crystal, space group, system, theory, remark, result
Be₃ReO₃N₂H, Pm, -, HSE06 hybrid DFT, -, theoretical least direct gap 3.09 eV
CdInO(OH)₂F, Cm, -, HSE06 hybrid DFT, -, theoretical band gap 2.8 eV
Sc2HfC2, P-3m1, -, r2SCAN meta-GGA, the magnetic order is undecided, net moment 0.1 μB/atom
Sr₄IrO₆, R-3c, -, r2SCAN+rVV10, the magnetic order is undecided, net moment 0.1 μB/atom
Sc3Ag2Zn2, C2/m, -, r2SCAN meta-GGA, -, energy of formation -0.3 eV/atom
La5Mg, P4/mmm, -, r2SCAN meta-GGA, -, net moment 0.0 μB/atom
Na₂Ca₄(O₂)₅, P2₁/c, -, r2SCAN meta-GGA, -, volume 12 Å³/atom
PdPtGa2Al, P3m1, -, r2SCAN meta-GGA, -, bulk modulus 146 GPa
Sc2CuAu, Fm-3m, -, r2SCAN meta-GGA, -, energy of formation -0.6 eV/atom
Rb₂AgVSe₄, Fddd, "neutral Ag-site vacancy, silver-rich environment", r2SCAN+rVV10, -, defect formation energy 1.2 eV
HfZr3O8, I-42m, -, DD-r2SCANH with spin-orbit coupling, -, theoretical band gap 6.5 eV
ScGeCl, P4/nmm, -, r2SCAN+rVV10, -, volume 19 Å³/atom